First-principles data

At the SevenNet-l3i5 (machine-learned potential) level, rhombohedral Al4P3As (space group No. 160) shows a volume per atom of 21.4 Å^3/atom.